Simulation summary

rhombohedral Na5LiO6 in R32, rhombohedral by r2SCAN+D3(BJ)-ATM (remark: doubtful: the cell and its end members may not have kept one structure) -> LiO–NaO mixing energy (P-6m2 endmembers as reference) 67.68 meV atom⁻¹